Simulation summary

| Compound | Space group | Functional | Calculated direct gap Eg^dir [eV] |
|---|---|---|---|
| Na₂CaIrO₄ | P2/m | HSE06 | 1.36 |